- ScCu3Ga2 (space group P63/mmc), (10-14) surface plane: DFT-r2SCAN E_vac − EF 4.07 eV
- CaTh4As5 (space group Immm): the Boltzmann equation for a metal (on r2SCAN's electron-phonon coupling, with PBEsol's spin-orbit correction) r2SCAN electron mean free path at 300 K, including any spin-orbit correction 7.8 nm, phonon-limited electrical resistivity at 300 K (r2SCAN, including any spin-orbit correction) 28.38 μΩ-cm, electrical resistivity of a square nanowire 8 nm wide at 300 K (r2SCAN, with any SOC correction) 33.0 μΩ-cm, Drude relaxation time at 300 K (r2SCAN, with any spin-orbit correction) 12.4 fs, maximum-to-minimum directional resistivity ratio 1.83, e-ph-limited resistivity at 300 K, minimised over current direction 23.34 μΩ-cm
- ordered Mg0.75Hg0.25Te (space group I-42m): DFT-HSE06 computed band-gap energy 2.28 eV
- SiAsS (space group P-1): r2SCAN+rVV10 lattice thermal conductivity along the most conductive direction at 300 K (BTE, r2SCAN) 19.64 W m-1 K-1
- Zn2Si2SbAs3 (space group C2): AMSET without the carriers' screening of phonons (r2SCAN's bands fitted to HSE06's, with spin-orbit coupling) AMSET-calculated hole mobility μh at 600 K 166 cm²/Vs, Seebeck coefficient calculated with AMSET at 600 K and a hole concentration of 10¹⁹ cm⁻³ 349 μV K⁻¹, μh (AMSET, 600 K, second-best axis) 162 cm²/Vs, polar optical phonon scattering rate of holes in the pure crystal at 600 K 21.9 per ps, ratio of POP to total scattering rate for holes in the pristine crystal at T = 600 K 88 %, AMSET electrical conductivity at 600 K for a hole concentration of 10¹⁹ cm⁻³ 151 S/cm
- Ag2SnTe2Se (space group Cmc21), (201) surface: r2SCAN+rVV10 (remark: perhaps lowered by a distortion) γ_surf 0.37 J/m2
- Sr2CaSi2N2 (space group P21/m): DFT-r2SCAN volume 20.8 Å3/atom
- Cs2Zn3S4 (space group Ibam): DFT-HSE06 κL along a at 300 K (HSE06, BTE) 1.67 W m-1 K-1, phononic thermal conductivity κph parallel to the crystallographic b axis at 300 K from the BTE at the HSE06 level 1.44 W m-1 K-1, component of the lattice thermal conductivity tensor along c at 300 K (DFT-HSE06, BTE) 0.76 W m-1 K-1, cutoff MFP giving half of the total lattice thermal conductivity at 300 K by the BTE with the HSE06 hybrid functional 9.6 nm, average lattice thermal conductivity without isotope scattering at 300 K from the Boltzmann transport equation using HSE06 1.30 W m-1 K-1, HSE06-BTE ratio of four-phonon to total scattering for heat-conducting modes at T = 300 K 15.3 %
- Sr2Ni (space group Pnma): r2SCAN+rVV10 B0 16 GPa
- chalcopyrite AgGaSe2 (space group I-42d): DFT-r2SCAN a-axis lattice thermal conductivity at 300 K (r2SCAN, phonon BTE) 0.85 W m-1 K-1, b-axis κl at T = 300 K obtained by solving the BTE with the r²SCAN functional 0.85 W m-1 K-1, c-axis phonon thermal conductivity κph at T = 300 K (Boltzmann transport equation, r²SCAN meta-GGA) 0.75 W m-1 K-1, phonon MFP at 50% of cumulative κL at 300 K from the Boltzmann transport equation with r2SCAN 7.9 nm, isotropic average of the lattice thermal conductivity tensor at 300 K without isotopic disorder (phonon Boltzmann equation, r2SCAN meta-GGA) 0.82 W m-1 K-1, four-phonon scattering fraction for heat-carrying modes at 300 K from the Boltzmann transport equation with r2SCAN 35.5 %; vs experiment: thermal conductivity = 1.1 W/(m K) (single crystal, in the basal plane), thermal conductivity = 1 W/(m K) (single crystal, along c)
- chalcopyrite magnesium germanium arsenide: HSE06+D3 E_form -0.30 eV per atom
- BaIn3Sn2 (space group C2/m): r2SCAN+rVV10 volume 30.4 Å3/atom